DFT results

| Crystal | Case | Theory | Remark | Result |
|---|---|---|---|---|
| a-HfO2 (6.7 F/nm²) | Si atom (bonded to N and 3 C) of intact adsorbed SiMe3(NMe2), 0.84 nm⁻² coverage | PBEsol ΔSCF on r²SCAN+rVV10 geometries | its lab check passed, but had no case like this; one small patch, and a learned potential made the glass; the surface is metastable, as it has a lower form | Si 2p3/2 binding energy (referenced to the vacuum level of the adsorbate-free surface, calibrated to one measured line) 106.49 eV |
| bare (010) surface of NiSi (space group Pnma, b < a and b < c) | surface Si atom (bonded to 4 Ni and Si, and to Cl of the adsorbate; 0.1 Å above the adsorbate-free surface's top heavy atom) beside reacted SiCl4 (split into Cl3Si (on Ni and Si) and Cl (on Si)), 0.89 nm⁻² coverage | PBEsol ΔSCF on r²SCAN+rVV10 geometries | its lab check passed, but had no case like this; the thin slab distorts; the surface is metastable, as it has a lower form; other products may be lower | Si 2p3/2 core-level binding energy (CLBE, Fermi-level reference, aligned to one measured peak) 100.00 eV; Si 2p3/2 BE shift from the substrate signal 0.23 eV |
| SiO2(101) (α-cristobalite, single SiOH: 4.9 nm⁻²) | surface Si atom (bonded to 3 O, and to Si of the adsorbate; 1.7 Å below the adsorbate-free surface's top heavy atom) beside reacted SiF2 (turned into F2HOSi (with OH from the slab, on Si)), 0.61 nm⁻² coverage | HSE06 ΔSCF on r²SCAN+rVV10 geometries | its lab check passed, but had no case like this; other products may be lower | Si 2p3/2 binding energy (referenced to the vacuum level of the adsorbate-free surface, calibrated to one measured line) 108.16 eV; Si 2p3/2 BE shift from the substrate signal -0.53 eV |
| CoSi2(111) (bare, Si-Co-Si termination) | surface Si atom (bonded to 3 Co and 3 Si, and to C of the adsorbate; level with the adsorbate-free surface's top heavy atom) beside reacted ZnEt2 (split into C2H5Zn (on Co and Si) and C2H5 (on Si)), 0.91 nm⁻² coverage | PBEsol ΔSCF on r²SCAN+rVV10 geometries | its lab check passed, but had no case like this; other products may be lower | Si 2p3/2 core-level binding energy (CLBE, Fermi-level reference, aligned to one measured peak) 99.14 eV; Si 2p3/2 BE shift from the substrate signal -0.43 eV |
| H–Si(100)(2×1) with one Si–H bond per dimer atom | surface Si atom (bonded to 3 Si, and to N of the adsorbate; 1.2 Å below the adsorbate-free surface's top heavy atom) beside reacted NF3 (split into FN (on Si) and 2 × F (on Si)), 0.85 nm⁻² coverage | PBEsol ΔSCF on r²SCAN+rVV10 geometries | other products may be lower | Si 2p3/2 binding energy (referenced to the vacuum level of the adsorbate-free surface, calibrated to one measured line) 104.64 eV; Si 2p3/2 BE shift from the substrate signal 0.65 eV |
| a-Al2O3 (7.2 F/nm²) | Si atom (bonded to 2 H and 2 Cl) of intact adsorbed SiH2Cl2, 0.90 nm⁻² coverage | r²SCAN ΔSCF on r²SCAN+rVV10 geometries | its lab check passed, but had no case like this; one small patch, and a learned potential made the glass; the surface is metastable, as it has a lower form | Si 2p3/2 binding energy (referenced to the vacuum level of the adsorbate-free surface, calibrated to one measured line) 108.91 eV |
| adsorbate-free Cu (111) facet | Si atom (bonded to 3 H and N, and to 3 Cu of the surface; one of 2 alike) of intact adsorbed trisilylamine, 1.14 nm⁻² coverage | RPBE ΔSCF on r²SCAN+rVV10 geometries | its lab check passed, but had no case like this | Si 2p3/2 core-level binding energy (CLBE, Fermi-level reference, aligned to one measured peak) 100.81 eV |
| clean (100) surface of MgO | Si atom (bonded to 3 Cl and Si, and to O of the surface) of intact adsorbed Si2Cl6, 0.71 nm⁻² coverage | HSE06 ΔSCF on r²SCAN+rVV10 geometries | its lab check passed, but had no case like this; a bond of the surface opens | Si 2p3/2 binding energy (referenced to the vacuum level of the adsorbate-free surface, calibrated to one measured line) 107.24 eV |
| clean (110) surface of NiAl | Si atom (in CH3Cl2Si; bonded to C and 2 Cl, and to Ni of the surface) of reacted SiMeCl3 (split into CH3Cl2Si (on Ni) and Cl (on Al and Ni)), 1.08 nm⁻² coverage | PBEsol ΔSCF on r²SCAN+rVV10 geometries | its lab check passed, but had no case like this; other products may be lower | Si 2p3/2 core-level binding energy (CLBE, Fermi-level reference, aligned to one measured peak) 101.07 eV |
| adsorbate-free W (110) facet | Si atom (in C3H9Si; bonded to 3 C, and to 3 W of the surface) of reacted SiHMe3 (split into C3H9Si (on W) and H (on W)), 0.88 nm⁻² coverage | RPBE ΔSCF on r²SCAN+rVV10 geometries | its lab check passed, but had no case like this; other products may be lower | Si 2p3/2 core-level binding energy (CLBE, Fermi-level reference, aligned to one measured peak) 99.90 eV |
| H:Si0.5Ge0.5(100)-(2×1) with both atoms of every dimer singly H-terminated | surface Si atom (bonded to H and 2 Ge, and to F of the adsorbate; 0.1 Å above the adsorbate-free surface's top heavy atom) beside reacted XeF2 (split into Xe (with no bond to the surface), F (on Si) and F (on Ge)), 0.82 nm⁻² coverage | PBEsol ΔSCF on r²SCAN+rVV10 geometries | its lab check passed, but had no case like this; one random arrangement of the alloy; other products may be lower | Si 2p3/2 binding energy (referenced to the vacuum level of the adsorbate-free surface, calibrated to one measured line) 105.29 eV; Si 2p3/2 BE shift from the substrate signal 1.21 eV |
| (0001)-oriented β-Si3N4 with surface concentrations of 6.0 × 10¹⁴ NH2/cm² and 6.0 × 10¹⁴ NH/cm² | Si atom (in Cl2Si; bonded to 2 Cl, and to N and Si of the surface) of reacted SiCl2 (turned into Cl2H2NSi (with NH2 from the slab, on Si)), 0.67 nm⁻² coverage | PBEsol ΔSCF on r²SCAN+rVV10 geometries | its lab check passed, but had no case like this; other products may be lower | Si 2p3/2 binding energy (referenced to the vacuum level of the adsorbate-free surface, calibrated to one measured line) 105.70 eV; Si 2p3/2 BE shift from the substrate signal 1.15 eV |